{"compound": "non-crystalline InGaZnO4", "system": "Zn atom (bonded to 4 O; 3.33 Å from the defect) at an O vacancy (charge 0; the missing O was bonded to 2 In, 1 Ga and 1 Zn; nearest metals Ga at 1.4 Å, In at 2.0 Å, Zn at 2.5 Å, In at 2.7 Å and Zn at 3.2 Å)", "method": "HSE06 on r2SCAN geometries", "remark": "such values missed their lab check; a learned potential made the glass", "quadrupole coupling C_Q of ⁶⁷Zn [MHz]": 19.8}